Simulation summary

HfZrSn2S8 (space group #21) by PET-OMat-S (machine-learned potential) (remark: doubtful: the cell and its end members may not have kept one structure) -> energy of mixing ΔE_mix (reference states: ZrSnS4 and HfSnS4, both in space group I-4m2) 0.078 meV atom⁻¹
Ti3Co3Ge2Si (space group #143), Pb_{Ge} defect (next to 6 Co and 3 Ti), 1 in 6 by r2SCAN -> electronic density of states near the Fermi level (within about 0.4 eV) 0.656 states/eV per atom
Fe, (110) film, about 14 Å thick by PBE -> electronic density of states near the Fermi level (within about 0.2 eV) 1.045 states/eV per atom, spin polarisation near the Fermi level 23.45 %, maximum atom-resolved spin moment 2.486 μB
WSeTe, two-dimensional (2D) nanosheet by vdW-DF-cx -> calculated largest energy gap near the Fermi level 1.519 eV, calculated occupied-unoccupied gap 1.519 eV
(110) rock salt LiF surface, 12.9 Å film by r2SCAN -> average distance from each atom to its closest neighbor 1.941 angstrom, distance between the top and bottom atomic planes of the slab 11.21 angstrom, shortest interatomic distance 1.872 angstrom
(001) RuIr surface (space group #59), 19.0 Å film by revPBE -> WF 4.63 eV
ScIn3O6 (space group #146), neutral In_{i} defect, 30-atom cell by PBE -> largest displacement magnitude among host-lattice atoms 1.879 angstrom
(110) zinc blende MgSe surface (space group #216), 10.5 Å film by vdW-DF -> surface energy σ 0.57 J/m^2